{"formula": "BeAg2SiS4", "sg": "I-4, tetragonal", "xc": "rSCAN", "remark": "doubtful: it includes the strain energy of another functional's geometry", "formation enthalpy [eV per atom]": -0.7}